Calculated properties

| Compound | System | Method | Remark | ΔE$_{rxn}$ (species adsorbed separately) [eV] |
|---|---|---|---|---|
| CCCCC* formation from the C5* ring on Ru(0001) | ring-C5: a ring of bare carbon atoms | rev-vdW-DF2 | not checked against measurements | -1.50 |